Computed values

HSE06-D3(BJ)//r2SCAN+rVV10 predicts that the reaction O-H* + HfCl4 → O-HfCl3* + HCl at a full inhibitor layer of phenylphosphonic acid (bound by PhPO3H2 + OH* → PC6H5O3* + H* + H2O; 3.3 per nm²) on OH-terminated amorphous HfO₂ (6.7 OH nm⁻²) (1.19 nm² cell) (remark: not checked against measurements; an unconfirmed saddle; one patch of a glass that a learned potential made) has an energy of the transition state with respect to the separated reactants of -0.15 eV, an activation energy from the adsorbed state of 1.07 eV and a transition-state destabilization by the inhibitor (positive if raised), inhibited minus uninhibited surface at their respective best sites of 1.62 eV. transition-state theory on rev-vdW-DF2//r2SCAN+rVV10 gives the reaction C5H9O2* + H2 → tBuCOOH + H* at a full inhibitor layer of pivalic acid (bound by tBuCOOH → C5H9O2* + ½ H2; 3.9 per nm²) on clean TiN(100) surface (1.78 nm² cell, gas at 10 Pa) (remark: r2SCAN+rVV10 missed its lab check on layers' densities and losses; a higher saddle may lie on the way; the loss may only thin the layer; the reference surface relaxed to a lower form) a log10 of the net rate per site in s⁻¹ at 150 °C, for this reaction in the absence of competing ones of -18.9, a log10 of the net rate per site in s⁻¹ at 250 °C, for this reaction in the absence of competing ones of -14.8, a log10 of the net rate per site in s⁻¹ at 350 °C, for this reaction in the absence of competing ones of -12.0 and a log10 of the net rate per site in s⁻¹ at 450 °C, for this reaction in the absence of competing ones of -9.9. transition-state theory on ωB97M-V//r2SCAN+rVV10 predicts that MoOCl4 adsorbed on α-cristobalite SiO2(101) with 4.9 OCH3 per nm² (1.63 nm² cell) (remark: not checked against measurements) has an Arrhenius desorption activation energy of the intact molecule at 250 °C of 0.70 eV, a 150 °C rate constant for desorption as the intact molecule, as log10(k/s⁻¹) of 9.0, a 250 °C rate constant for desorption as the intact molecule, as log10(k/s⁻¹) of 10.6, a 350 °C rate constant for desorption as the intact molecule, as log10(k/s⁻¹) of 11.7 and a 450 °C rate constant for desorption as the intact molecule, as log10(k/s⁻¹) of 12.4. optB88-vdW//r2SCAN+rVV10 predicts that the reaction WOCl4 → WOCl4* (between the inhibitors) at a full inhibitor layer of butanethiol (bound by BuSH → C4H9S* + ½ H2; 6.1 per nm²), less one molecule per cell, on bare W(110) (1.48 nm² cell) (remark: not checked against measurements; a lower path may exist; its electronic state is in doubt; the inhibitors move aside, over an unknown barrier; the reference layer relaxed to a lower form; the top may be a constrained point on the way into the layer) has an energy of the transition state with respect to the separated reactants of -1.50 eV.